Simulation summary

S8Ta2VW in P3m1, arsenic substitutional on sulfur (As_S) (site 6 of 8), 1/24 substitution
functional: rVV10
substitution energy: 2.10 eV